DFT results

r2SCAN+D3(BJ) predicts that TaPdAl [I4mm, No. 107] has an average volume per atom of 15.2 Å³ per atom.